Computed values

Task: estimate the optB86b-vdW result for Al₃Ga₃S₆Te₂Se (Cm) (remark: doubtful: it includes the strain energy of another functional's geometry).
Answer: energy of mixing from AlGaS2Se and AlGaS2Te in the Cm structure 1.361 meV/atom